Simulation summary

- a-Ga-Zn-O (cation ratio Ga:Zn = 1:5), O atom (neighbours Ga at 1.88 Å (which has 4 O), Zn at 1.97 Å (4 O), Zn at 2.01 Å (3 O), Zn at 2.03 Å (4 O); 3.19 Å from the defect) at an O vacancy (charge +2; the missing O was bonded to 2 Ga and 1 Zn; nearest metals Zn at 2.3 Å, Ga at 2.9 Å, Ga at 2.9 Å, Zn at 3.0 Å and Zn at 3.2 Å): LAK with a full core hole on r²SCAN geometries (remark: such values missed their lab check; a learned potential made the glass; includes a lasting rearrangement of the glass) defect-induced shift of the same atom's O K-edge onset 0.30 eV, O K-edge absorption centroid shift relative to the same atom without the defect 0.32 eV
- a-In-Zn-O (cation ratio In:Zn = 1:2), O atom (of a hydroxyl; neighbours In at 2.10 Å (which has 6 O), Zn at 2.11 Å (4 O), Zn at 2.43 Å (5 O); H at 0.968 Å; 0.97 Å from the defect) at interstitial H (charge +1; as a hydroxyl; nearest metals Zn at 2.5 Å, In at 2.6 Å, Zn at 2.6 Å, Zn at 2.6 Å and In at 3.0 Å): r²SCAN with a full core hole (remark: such values missed their lab check; a learned potential made the glass; includes a lasting rearrangement of the glass) defect-induced shift of the same atom's O K-edge onset 1.79 eV, O K-edge absorption centroid shift relative to the same atom without the defect 0.61 eV
- amorphous InGaZnO_x (In/Ga/Zn molar ratio 2/1/3), O atom (neighbours Zn at 1.98 Å (which has 4 O), Zn at 1.98 Å (4 O), Zn at 2.09 Å (4 O), In at 2.10 Å (5 O); 2.54 Å from the defect) at an O vacancy (charge +2; the missing O was bonded to 1 In, 1 Ga and 2 Zn; nearest metals Zn at 2.1 Å, Zn at 2.3 Å, In at 2.4 Å, Ga at 2.4 Å and Zn at 3.3 Å): LAK with a full core hole on r²SCAN geometries (remark: such values missed their lab check; a learned potential made the glass) defect-induced shift of the same atom's O K-edge onset -0.38 eV, O K-edge absorption centroid shift relative to the same atom without the defect 0.03 eV
- amorphous InGaZnO_x (In/Ga/Zn molar ratio 1/4/1), O atom (of a hydroxyl; neighbours Ga at 1.83 Å (which has 4 O), Zn at 2.01 Å (5 O); H at 1.008 Å; 1.01 Å from the defect) at interstitial H (charge +1; as a hydroxyl; nearest metals Ga at 2.3 Å, Ga at 2.4 Å, Zn at 2.5 Å, Zn at 2.6 Å and Ga at 3.1 Å): LAK with a full core hole on r²SCAN geometries (remark: such values missed their lab check; a learned potential made the glass) defect-induced shift of the same atom's O K-edge onset 2.13 eV, O K-edge absorption centroid shift relative to the same atom without the defect 1.04 eV
- a-In-Zn-O (cation ratio In:Zn = 2:1), O atom (of a hydroxyl; neighbours In at 2.23 Å (which has 5 O), In at 2.25 Å (5 O), In at 2.29 Å (6 O); H at 0.993 Å; 0.99 Å from the defect) at interstitial H (charge +1; as a hydroxyl; nearest metals Zn at 2.3 Å, In at 2.6 Å, In at 2.7 Å, In at 2.8 Å and In at 3.0 Å): r²SCAN with half a core hole (remark: such values missed their lab check; a learned potential made the glass) defect-induced shift of the same atom's O K-edge onset 2.06 eV, O K-edge absorption centroid shift relative to the same atom without the defect 1.55 eV
- amorphous InGaZnO4 quenched at 3 K/ps, O atom (neighbours Zn at 1.98 Å (which has 4 O), In at 2.08 Å (5 O), In at 2.13 Å (5 O), In at 2.54 Å (4 O); 3.09 Å from the defect) at an O vacancy (charge 0; the missing O was bonded to 3 In; nearest metals In at 1.9 Å, In at 2.0 Å, In at 2.1 Å, Zn at 2.9 Å and Ga at 3.4 Å): r²SCAN with a full core hole (remark: such values missed their lab check; a learned potential made the glass) defect-induced shift of the same atom's O K-edge onset -0.67 eV, O K-edge absorption centroid shift relative to the same atom without the defect 0.02 eV
- amorphous In-Ga oxide (In:Ga = 2:1), O atom (neighbours Ga at 1.86 Å (which has 4 O), Ga at 1.88 Å (4 O), In at 2.08 Å (5 O); 1.87 Å from the defect) at an O vacancy (charge +2; the missing O was bonded to 3 In and 1 Ga; nearest metals Ga at 2.1 Å, In at 2.4 Å, In at 2.6 Å, Ga at 3.2 Å and In at 3.3 Å): r²SCAN with half a core hole (remark: such values missed their lab check; a learned potential made the glass) defect-induced shift of the same atom's O K-edge onset 0.39 eV, O K-edge absorption centroid shift relative to the same atom without the defect 0.07 eV
- amorphous In-Ga-Zn oxide (In:Ga:Zn = 1:3:6), O atom (of a hydroxyl; neighbours Zn at 1.96 Å (which has 4 O), In at 2.03 Å (4 O); H at 0.993 Å; 0.99 Å from the defect) at interstitial H (charge +1; as a hydroxyl; nearest metals Zn at 2.5 Å, Ga at 2.7 Å, In at 2.8 Å, Zn at 3.0 Å and Zn at 3.1 Å): LAK with a full core hole on r²SCAN geometries (remark: such values missed their lab check; a learned potential made the glass) defect-induced shift of the same atom's O K-edge onset 1.70 eV, O K-edge absorption centroid shift relative to the same atom without the defect 1.34 eV
- a-In-Ga-O (cation ratio In:Ga = 1:2), O atom (of a hydroxyl; neighbours Ga at 1.98 Å (which has 5 O), In at 2.16 Å (6 O), In at 2.51 Å (7 O); H at 1.002 Å; 1.0 Å from the defect) at interstitial H (charge +1; as a hydroxyl; nearest metals Ga at 2.3 Å, Ga at 2.4 Å, In at 2.5 Å, Ga at 3.0 Å and In at 3.0 Å): LAK with a full core hole on r²SCAN geometries (remark: such values missed their lab check; a learned potential made the glass) defect-induced shift of the same atom's O K-edge onset 1.86 eV, O K-edge absorption centroid shift relative to the same atom without the defect 1.02 eV
- amorphous Ga-Zn oxide (Ga:Zn = 5:1), O atom (neighbours Ga at 1.89 Å (which has 4 O), Ga at 1.90 Å (4 O), Ga at 2.02 Å (5 O), Ga at 2.05 Å (5 O); 3.69 Å from the defect) at an O vacancy (charge +2; the missing O was bonded to 3 Ga; nearest metals Ga at 1.8 Å, Ga at 1.9 Å, Ga at 2.6 Å, Ga at 3.2 Å and Ga at 3.3 Å): r²SCAN with half a core hole (remark: such values missed their lab check; a learned potential made the glass; includes a lasting rearrangement of the glass) defect-induced shift of the same atom's O K-edge onset 0.69 eV, O K-edge absorption centroid shift relative to the same atom without the defect -0.04 eV
- a-In-Zn-O (cation ratio In:Zn = 5:1), O atom (neighbours In at 2.22 Å (which has 6 O), In at 2.22 Å (5 O), In at 2.25 Å (6 O), In at 2.29 Å (5 O); 2.43 Å from the defect) at an O vacancy (charge +2; the missing O was bonded to 3 In; nearest metals In at 2.3 Å, In at 2.4 Å, In at 2.4 Å, In at 3.2 Å and In at 3.5 Å): r²SCAN with a full core hole (remark: such values missed their lab check; a learned potential made the glass) defect-induced shift of the same atom's O K-edge onset 0.13 eV, O K-edge absorption centroid shift relative to the same atom without the defect 0.08 eV
- amorphous InGaZnO_x (In/Ga/Zn molar ratio 1/3/2), O atom (neighbours Ga at 1.84 Å (which has 4 O), Ga at 1.90 Å (5 O), In at 2.11 Å (5 O); 2.9 Å from the defect) at an O vacancy (charge +2; the missing O was bonded to 2 Ga and 1 Zn; nearest metals Ga at 1.9 Å, Zn at 2.6 Å, Ga at 2.6 Å, Ga at 3.3 Å and Zn at 3.4 Å): r²SCAN with a full core hole (remark: such values missed their lab check; a learned potential made the glass) defect-induced shift of the same atom's O K-edge onset -0.57 eV, O K-edge absorption centroid shift relative to the same atom without the defect 0.04 eV
- a-Ga-Zn-O (cation ratio Ga:Zn = 2:1), O atom (of a hydroxyl; neighbours Ga at 1.93 Å (which has 5 O), Zn at 2.18 Å (5 O), Zn at 2.24 Å (5 O); H at 0.971 Å; 0.97 Å from the defect) at interstitial H (charge +1; as a hydroxyl; nearest metals Ga at 2.3 Å, Zn at 2.6 Å, Zn at 2.6 Å, Ga at 3.0 Å and Zn at 3.3 Å): r²SCAN with half a core hole (remark: such values missed their lab check; a learned potential made the glass) defect-induced shift of the same atom's O K-edge onset 2.12 eV, O K-edge absorption centroid shift relative to the same atom without the defect 1.29 eV
- amorphous InGaZnO_x (In/Ga/Zn molar ratio 1/2/1), O atom (neighbours Ga at 1.85 Å (which has 4 O), Ga at 1.86 Å (4 O), Zn at 2.03 Å (4 O); 3.43 Å from the defect) at an O vacancy (charge 0; the missing O was bonded to 1 In, 1 Ga and 1 Zn; nearest metals In at 1.3 Å, Ga at 1.7 Å, Zn at 3.2 Å, In at 3.4 Å and Zn at 3.5 Å): r²SCAN with a full core hole (remark: such values missed their lab check; a learned potential made the glass; includes a lasting rearrangement of the glass) defect-induced shift of the same atom's O K-edge onset -0.06 eV, O K-edge absorption centroid shift relative to the same atom without the defect 0.11 eV
- amorphous Ga-Zn oxide (Ga:Zn = 1:1), O atom (of a hydroxyl; neighbours Zn at 1.91 Å (which has 4 O), Zn at 1.99 Å (4 O), Ga at 2.35 Å (5 O); H at 0.993 Å; 0.99 Å from the defect) at interstitial H (charge +1; as a hydroxyl; nearest metals Zn at 2.2 Å, Zn at 2.5 Å, Ga at 2.7 Å, Zn at 2.7 Å and Ga at 2.8 Å): r²SCAN with a full core hole (remark: such values missed their lab check; a learned potential made the glass; includes a lasting rearrangement of the glass) defect-induced shift of the same atom's O K-edge onset 1.53 eV, O K-edge absorption centroid shift relative to the same atom without the defect 0.63 eV
- amorphous InGaZnO_x (In/Ga/Zn molar ratio 4/1/1), O atom (of a hydroxyl; neighbours Ga at 2.12 Å (which has 5 O), In at 2.19 Å (6 O), In at 2.29 Å (6 O); H at 0.986 Å; 0.99 Å from the defect) at interstitial H (charge +1; as a hydroxyl; nearest metals Ga at 2.7 Å, Ga at 2.7 Å, In at 2.8 Å, In at 2.8 Å and In at 3.0 Å): r²SCAN with half a core hole (remark: such values missed their lab check; a learned potential made the glass) defect-induced shift of the same atom's O K-edge onset 1.52 eV, O K-edge absorption centroid shift relative to the same atom without the defect 1.57 eV